[LAK with a full core hole on r2SCAN geometries] InGaZnO4 with an amorphous structure, O atom (neighbours Ga at 1.94 Å (which has 5 O), In at 2.28 Å (6 O), In at 2.33 Å (5 O), Zn at 2.34 Å (5 O), In at 2.43 Å (6 O)), pristine, quenched model 6, 1 eV broadening, energies calibrated against the measured ZnO peak (remark: such values missed their lab check; a learned potential made the glass): onset of the O K-edge absorption (where the cross-section reaches 0.25 Mb) = 531.83 eV, centroid of the O K-edge absorption (over 528 to 548 eV) = 537.97 eV, peak energy of the O K-edge absorption (1st of 3 peaks) = 533.4 eV, peak energy of the O K-edge absorption (2nd of 3 peaks) = 534.9 eV, peak energy of the O K-edge absorption (3rd of 3 peaks) = 537.3 eV